DFT results

Task: estimate the r²SCAN result for the (001) lead titanate surface (P2₁/m, No. 11) (O termination above O and Pb, from the bulk band edges).
Answer: CBM depth below vacuum 2.10 eV

Q: What does r²SCAN give for the (110) surface of Bi2Si2O7 (C2/m) (ending in O over O and Bi, from the bulk band edges)?
A: The CBM depth below vacuum is 3.80 eV.

Task: estimate the r²SCAN result for the (110) Ag1 Ga1 O4 Pd1 surface (Imma, No. 74) (half a plane of Ag termination above 2 O, from the bulk band edges).
Answer: CBM depth below vacuum 5.22 eV

Q: What does r²SCAN+rVV10 give for the (010) Cd1 Se2 Zn1 surface (Cm, No. 8) (Cd1 Se2 Zn1 termination above Cd1 Se2 Zn1, from the bulk band edges)?
A: The CBM depth below vacuum is 4.55 eV.

Q: What does r²SCAN give for the (010) tellurium trioxide surface (Pnna, No. 52) (half a plane of O termination above O and Te, from the bulk band edges)?
A: The CBM depth below vacuum is 7.40 eV.

Task: estimate the HSE06 result for the (0001) surface of RbCd(CO3)F (P-6m2) (ending in half a plane of RbF over CdCO3, from the bulk band edges).
Answer: CBM depth below vacuum 2.20 eV

Task: estimate the r²SCAN+U+rVV10 result for the (001) surface of NH4V(NH3)O(PO4) (P21) (ending in H over H, N and H, from the bulk band edges).
Answer: CBM depth below vacuum 1.28 eV

Task: estimate the r²SCAN+U result for the (011) Mn3 O12 P3 Sr1 surface (Imma, No. 74) (half a plane of MnO₄ termination above 2 Mn, from the bulk band edges).
Answer: CBM depth below vacuum 5.42 eV

Task: estimate the HSE06 result for the (212) Li6 Nb2 O7 surface (P1̄, No. 2) (Li termination above LiNbO, from the bulk band edges).
Answer: CBM depth below vacuum 1.80 eV

Q: What does r²SCAN+rVV10 give for the (110) Mn1 Sn4 Te5 surface (I4, No. 79) (Sn termination above Te, from the bulk band edges)?
A: The CBM depth below vacuum is 3.99 eV.

Q: What does HSE06 give for the (001) surface of BiSb7Te12 (C2/m) (ending in 8 Te over BiSb7, from the bulk band edges)?
A: The CBM depth below vacuum is 4.30 eV.

Q: What does r²SCAN give for the (101) mullite-type Al₈O₅(BO₄)(BO₃)₃ surface (2 O termination above O, half a plane of Al₂O₂B₄, Al and 2 O, from the bulk band edges)?
A: The CBM depth below vacuum is 3.07 eV.